Calculated properties

Within LAK on r²SCAN geometries, a Zn atom (bonded to 4 O; 3.36 Å from the defect) at an O vacancy (charge +2; the missing O was bonded to 1 In and 2 Ga; nearest metals In at 2.1 Å, Ga at 2.6 Å, Ga at 2.6 Å, In at 3.3 Å and Zn at 3.4 Å) in low-density amorphous InGaZnO4 (5.53 g/cm³) (remark: such values missed their lab check; a learned potential made the glass) is found to have a ⁶⁷Zn NQCC (C_Q) of 21.2 MHz.